Simulation summary

compound	symmetry	functional	free path beyond which half of the heat is carried at 300 K by the Boltzmann equation in r2SCAN [nm]	share of the heat-carrying phonons' scattering that is by four-phonon collisions at 300 K by the Boltzmann equation in r2SCAN [%]
BaVTeO6	P-31c	r²SCAN	18.8	5.1